Calculated properties

When an In atom (bonded to 5 O; to 4 O without the defect; 2.75 Å from the defect) at interstitial H (charge -1; as a hydroxyl; nearest metals Zn at 2.7 Å, In at 2.8 Å, Ga at 2.8 Å, In at 3.0 Å and Zn at 3.1 Å) in low-density non-crystalline InGaZnO4 (mass density 5.24 g/cm³) is calculated with DFT (r2SCAN) (remark: such values missed their lab check, which had only other elements; a learned potential made the glass; metals trap two of the electrons, and in HSE06 such forms are almost never as stable as charge +1; includes a lasting rearrangement of the glass), the C_Q(¹¹⁵In) is -139 MHz and the EFG tensor asymmetry is 0.27.